Formula; Symmetry; Method; Result
orthorhombic Al3Ir2Y3; #62; DFT (r2SCAN); "Ir–Al nearest-neighbor distance 2.47 angstrom; Y–Ir nearest-neighbor distance 2.90 angstrom; Y–Al nearest-neighbor distance 2.99 angstrom"
β-SnLi; -; DFT (r2SCAN); "volume-normalized absorption cross section of a small nanosphere in water (400–700 nm) 12 μm²/μm³; volume-normalized absorption cross section of a small nanosphere in water (700–1350 nm) 5.6 μm²/μm³"
NbPd7; I4/mmm; DFT (r2SCAN); density of states at the Fermi level 0.41 per eV per atom
rhombohedral Y3La3CaSe8; #166; r²SCAN+rVV10; "avg. Bader charge (Ca) 1.45 e; avg. Bader charge (La) 1.60 e; avg. Bader charge (Y) 1.82 e; avg. Bader charge (Se) -1.46 e"
rhombohedral AuPd2IrBa6; #146; DFT (r2SCAN); "Ba–Ir nearest-neighbor distance 3.06 angstrom; Ba–Pd nearest-neighbor distance 3.19 angstrom; Ba–Au nearest-neighbor distance 3.33 angstrom"
Ce3Au3Bi4; I-43d; r²SCAN+rVV10; formation energy -0.83 eV atom⁻¹
orthorhombic Hg2AgPO4; #55; DFT (r2SCAN); "mean Ag Bader volume 19.5 Å³; mean Hg Bader volume 22.5 Å³; mean P Bader volume 2.9 Å³; mean O Bader volume 14.5 Å³"
monoclinic CrCuTe4; #12; r²SCAN+rVV10; magnitude of the Cr spin magnetic moment with spin-orbit coupling 3.07 Bohr magnetons
Mg7Pd2Zn2; C2/m; DFT (r2SCAN); resistivity × MFP, worst axis 16.6 ×10⁻¹⁶ Ω m²
triclinic BaCoC2O6; #2; r²SCAN+U; a-axis electron effective mass 40 m_e
cubic YbKCs2Br6; #225; r²SCAN+rVV10 shifted to the HSE06 gap; "long-wavelength limit of the optical refractive index n∞ 1.66; ε_inf 2.77; index of refraction at 589 nm 1.71; reciprocal dispersive power 13; energy at which direct absorption first reaches 1 per micrometre 2.84 eV; computed onset–gap separation (E_onset − E_gap) 0.00 eV"
tetragonal Mn2LaSrO6; #121; r²SCAN+U; "resistivity × MFP, worst axis 33.2 ×10⁻¹⁶ Ω m²; spin polarization P of the electric current 100 %"
CsLiGa2H8; R-3; DFT (r2SCAN); mean atomic volume 15.2 Å³ per atom
BaTa2F11; Ibam; DFT (r2SCAN); "magnitude of the Ta spin magnetic moment with spin-orbit coupling 0.19 Bohr magnetons; spin contribution to the total magnetic moment with SOC 0.95 μB per formula unit"
TlSrO2Cl; P21/m; DFT (r2SCAN); mean atomic volume 23.6 Å³ per atom
tetragonal CuAg3S2; #88; DFT (r2SCAN); "mean Ag Bader volume 19.3 Å³; mean Cu Bader volume 14.2 Å³; mean S Bader volume 21.6 Å³"
orthorhombic Ir6CoCr5; #71; DFT (r2SCAN); "Cr 3d electron count per atom (filled states) 5.0; Cr 3d-band center vs. EF (occupied states) -2.11 eV; Co 3d electron count per atom (filled states) 7.6; Co 3d-band center vs. EF (occupied states) -2.98 eV; Ir 5d electron count per atom (filled states) 7.9; Ir 5d-band center vs. EF (occupied states) -3.34 eV"
monoclinic TlCeC2O6; #15; r²SCAN+U; "C–O nearest-neighbor distance 1.27 angstrom; Ce–O nearest-neighbor distance 2.40 angstrom; Tl–O nearest-neighbor distance 2.88 angstrom"
monoclinic C10H14O2; #9; r²SCAN+rVV10 shifted to the HSE06 gap; "refractive index at 589 nm for light polarized along b 1.57; n(589 nm) at 7° from c 1.66; refractive index nearly perpendicular to (100) at a wavelength of 589 nm 1.72"
monoclinic MnNiNaTe3; #11; DFT (r2SCAN); "main component Vzz of the EFG tensor at Na 0.43 ×10²¹ V/m²; Na quadrupolar asymmetry parameter ηQ 0.11; Na quadrupolar coupling constant CQ (absolute value) 1.08 MHz; Na NQR frequency ν_NQR (highest line) 0.540 MHz; main component Vzz of the EFG tensor at Ni 1.91 ×10²¹ V/m²; Ni quadrupolar asymmetry parameter ηQ 0.21"
orthorhombic Cu8SiSe6; -; DFT (r2SCAN); "Si–Se nearest-neighbor distance 2.23 angstrom; Cu–Se nearest-neighbor distance 2.36 angstrom"
ScCo2SiC; Cmcm; DFT (r2SCAN); "interband part of Im ε(ω) at a photon energy of 0.5 eV 35; interband part of Im ε(ω) at a photon energy of 0.75 eV 27; interband part of Im ε(ω) at a photon energy of 1 eV 27; interband part of Im ε(ω) at a photon energy of 1.25 eV 27; interband part of Im ε(ω) at a photon energy of 1.5 eV 19; interband part of Im ε(ω) at a photon energy of 2 eV 21"
CrCmTeO6; P-31c; r²SCAN+U; "main component Vzz of the EFG tensor at Cr 0.98 ×10²¹ V/m²; Cr quadrupolar asymmetry parameter ηQ 0.00; Cr quadrupolar coupling constant CQ (absolute value) 3.56 MHz; Cr NQR frequency ν_NQR (highest line) 1.78 MHz; main component Vzz of the EFG tensor at Te 3.01 ×10²¹ V/m²; Te quadrupolar asymmetry parameter ηQ 0.00"
C5H5CoN2S2; P21/c; r²SCAN+rVV10; "main component Vzz of the EFG tensor at Co 11.7 ×10²¹ V/m²; Co quadrupolar asymmetry parameter ηQ 0.94; Co quadrupolar coupling constant CQ (absolute value) 119 MHz; Co NQR frequency ν_NQR (highest line) 23.1 MHz"
triclinic C8H9FN6O; #2; r²SCAN + spin-orbit coupling; "hole-band spin splitting 0.00 meV; valence-band spin-splitting strength αv 0.00 eV Å; conduction-band spin splitting Δc 0.00 meV; conduction-band spin-splitting constant α 0.00 eV Å"
monoclinic PaMnSr2S6; #14; DFT (r2SCAN); "Mn 3d electron count per atom (filled states) 5.3; Mn 3d-band center vs. EF (occupied states) -3.34 eV; Pa 6d electron count per atom (filled states) 2.9; Pa 5f electron count per atom (filled states) 1.7; Pa 5f-band center vs. EF (occupied states) -1.61 eV; S 3p electron count per atom (filled states) 4.8"
monoclinic La6SbAs2S3; #12; r²SCAN+rVV10; "main component Vzz of the EFG tensor at Sb 1.47 ×10²¹ V/m²; Sb quadrupolar asymmetry parameter ηQ 0.70; Sb quadrupolar coupling constant CQ (absolute value) 19.3 MHz; Sb NQR frequency ν_NQR (highest line) 5.36 MHz; main component Vzz of the EFG tensor at As 1.32 ×10²¹ V/m²; As quadrupolar asymmetry parameter ηQ 0.15"
tetragonal PdNi3Y2P4; #115; DFT (r2SCAN); "Re εr at 633 nm wavelength 2.3; absorptive part ε2 of the complex permittivity for 633 nm light 18"
orthorhombic RhYSi3; #65; DFT (r2SCAN); "avg. Bader charge (Y) 1.73 e; avg. Bader charge (Rh) -1.77 e; avg. Bader charge (Si) 0.01 e"
Ba2Pd4AuSb3; P-4m2; DFT (r2SCAN); "volume-normalized absorption cross section of a small nanosphere in water (400–700 nm) 25 μm²/μm³; volume-normalized absorption cross section of a small nanosphere in water (700–1350 nm) 9.3 μm²/μm³"
orthorhombic Ga4NiYb; #63; DFT (r2SCAN); "unscreened plasma energy of the conduction electrons 4.37 eV; minimum unscreened ħω_p over polarizations 3.10 eV; lowest plasmon energy 14.27 eV; localized surface plasmon resonance quality factor −ε1/ε2 at 633 nm 0.23; percentage of solar radiation absorbed by an opaque slab 34 %; light transmittance τv of a 10 nm layer 17 %"
tetragonal ThNa2KF8; #119; DFT (r2SCAN); formation energy -3.31 eV atom⁻¹